Task: estimate the PBEsol result for an atomically thin sheet of InI.
Answer: ionization energy 4.9 eV

Task: estimate the LDA result for an atomically thin sheet of Sn₈Te₃SSe₄.
Answer: ionization energy 4.1 eV

Q: What does HSE06@PBE give for the (010) surface of LiSbSe2 in P21/m (11.5 Å film)?
A: The ionization energy is 5.2 eV.

Task: estimate the PBE result for the (100) ZrGeO₄ surface in I-4m2 (7.7 Å thick layer).
Answer: ionization energy 6.6 eV